First-principles data

Formula; Space group; System; Method; Density of states within about 0.2 eV of the Fermi level [states/eV per atom]
TaSn2S2Se4; C2/m; +2.25% shear strain between [010] and [100]; TASK; 0.161